DFT results

a mean-field microkinetic model on r²SCAN+rVV10//rev-vdW-DF2 (worse than guessing on published processes) predicts that thermal atomic layer deposition of NbSi$_{2}$ from NbBr$_{5}$ followed by SiH$_{2}$Cl$_{2}$ on the Si-terminated NbSi$_{2}$(10$\bar{1}$2) surface (doses: 10 Pa for 2 s then 100 Pa for 10 s, with 5 s purges) (remark: this model missed its lab check; some by-products' volatility is assumed; saturation is unsure, as dense layers rebuild the surface; etching; that may be false, as this functional puts deposition too far uphill; the amount may depend on the film's assumed reach) has a net areal density of Nb atoms added per cycle at 200 °C of -0.63 atoms/nm², a net areal density of Si atoms added per cycle at 200 °C of -1.3 atoms/nm², a net areal density of Nb atoms added per cycle at 300 °C of -5.0 atoms/nm², a net areal density of Si atoms added per cycle at 300 °C of -10 atoms/nm², a net areal density of Nb atoms added per cycle at 400 °C of -5.0 atoms/nm² and a net areal density of Si atoms added per cycle at 400 °C of -10 atoms/nm².